{"compound": "wurtzite-phase Ga₀.₆₇Sc₀.₃₃N (0001) layer between two grounded Al-terminated RhAl (001) contacts", "system": "8 cation planes thick, ordered alloy with zigzag chains of the rarer cation, CsCl-type RhAl strained to fit the film, abrupt single-domain model, planes counted from the interface that the polarization points away from", "method": "r²SCAN+rVV10", "remark": "not checked against measurements", "avg. cation Bader charge, cation plane no. 1 [e]": 1.67, "avg. cation Bader charge, cation plane no. 2 [e]": 1.69, "avg. cation Bader charge, cation plane no. 3 [e]": 1.69, "avg. cation Bader charge, cation plane no. 4 [e]": 1.69, "avg. cation Bader charge, cation plane no. 5 [e]": 1.69, "avg. cation Bader charge, cation plane no. 6 [e]": 1.69}
{"compound": "zero-bias MIM junction of FE ZrO₂(001) (Pca2_1) with W(110) on both sides", "system": "8 cation planes thick, bcc W strained to fit the film, abrupt single-domain model, polarization counted from cubic fluorite, with 1/2 O removed and 1/2 N added for each outermost cation at its top interface, polarized toward the top interface, planes counted from the interface that the polarization points away from", "method": "r²SCAN+rVV10", "remark": "not checked against measurements", "avg. cation Bader charge, cation plane no. 1 [e]": 2.45, "avg. cation Bader charge, cation plane no. 2 [e]": 2.68, "avg. cation Bader charge, cation plane no. 3 [e]": 2.68, "avg. cation Bader charge, cation plane no. 4 [e]": 2.68, "avg. cation Bader charge, cation plane no. 5 [e]": 2.68, "avg. cation Bader charge, cation plane no. 6 [e]": 2.68}
{"compound": "a shorted capacitor of polar (Pca21) ZrO2 (001) on Ti-ended TiN(111) and under Mo(110)", "system": "8 cation planes thick, rock-salt TiN and bcc Mo strained to fit the film, abrupt single-domain model, polarization counted from cubic fluorite, polarized toward the top interface, planes counted from the interface that the polarization points away from", "method": "r²SCAN+rVV10", "remark": "not checked against measurements", "avg. cation Bader charge, cation plane no. 1 [e]": 2.25, "avg. cation Bader charge, cation plane no. 2 [e]": 2.67, "avg. cation Bader charge, cation plane no. 3 [e]": 2.68, "avg. cation Bader charge, cation plane no. 4 [e]": 2.68, "avg. cation Bader charge, cation plane no. 5 [e]": 2.68, "avg. cation Bader charge, cation plane no. 6 [e]": 2.68}
{"compound": "ferroelectric o-phase (Pca21) Hf₀.₅Zr₀.₅O₂ (001) layer between two grounded Ta-terminated TaN (111) contacts", "system": "8 cation planes thick, ordered alloy, rock-salt TaN strained to fit the film, abrupt single-domain model, polarization counted from cubic fluorite, with 1/2 O added for each outermost cation at its top interface, polarized toward the top interface, planes counted from the interface that the polarization points away from", "method": "r²SCAN+rVV10", "remark": "not checked against measurements; an electrode reconstructed", "avg. cation Bader charge, cation plane no. 1 [e]": 2.30, "avg. cation Bader charge, cation plane no. 2 [e]": 2.66, "avg. cation Bader charge, cation plane no. 3 [e]": 2.67, "avg. cation Bader charge, cation plane no. 4 [e]": 2.67, "avg. cation Bader charge, cation plane no. 5 [e]": 2.67, "avg. cation Bader charge, cation plane no. 6 [e]": 2.67}
{"compound": "polar o-phase (Pca21) Hf₀.₅Zr₀.₅O₂(001) with IrAl(110) top and bottom contacts shorted together", "system": "8 cation planes thick, ordered alloy, CsCl-type IrAl strained to fit the film, abrupt single-domain model, polarization counted from cubic fluorite, polarized from bottom to top, with one O moved from the film's outermost layer into the electrode at the top interface, one per 79 Å², neutral cell, planes counted from the interface that the polarization points away from", "method": "r²SCAN+rVV10", "remark": "not checked against measurements; an electrode reconstructed; the defect may be spread over several sites", "avg. cation Bader charge, cation plane no. 1 [e]": 2.54, "avg. cation Bader charge, cation plane no. 2 [e]": 2.67, "avg. cation Bader charge, cation plane no. 3 [e]": 2.67, "avg. cation Bader charge, cation plane no. 4 [e]": 2.67, "avg. cation Bader charge, cation plane no. 5 [e]": 2.67, "avg. cation Bader charge, cation plane no. 6 [e]": 2.67}
{"compound": "zero-bias MIM junction of FE Hf₀.₅Zr₀.₅O₂(001) (Pca2_1) with Ni(111) on both sides", "system": "8 cation planes thick, ordered alloy, fcc Ni strained to fit the film, abrupt single-domain model, polarization counted from cubic fluorite, planes counted from the interface that the polarization points away from", "method": "r²SCAN+rVV10", "remark": "not checked against measurements", "avg. cation Bader charge, cation plane no. 1 [e]": 2.56, "avg. cation Bader charge, cation plane no. 2 [e]": 2.67, "avg. cation Bader charge, cation plane no. 3 [e]": 2.67, "avg. cation Bader charge, cation plane no. 4 [e]": 2.67, "avg. cation Bader charge, cation plane no. 5 [e]": 2.67, "avg. cation Bader charge, cation plane no. 6 [e]": 2.67}